Calculated properties

Formula	Space group	Theory	Computed lowest direct bandgap [eV]	Computed electronic band gap E_g with SOC included [eV]	Computed lowest direct bandgap including spin-orbit interaction [eV]
Fr2TeSe8	P-1	r2SCAN+rVV10	0.57	0.23	0.57